Compound & Case & Functional & d_H–H of the adsorbed species [Å] \\
\hline
H2 adsorbed on Ir(211) precovered with 2.2 (EtCp) per nm² & 1.82 nm² cell & rev-vdW-DF2 & 0.75 \\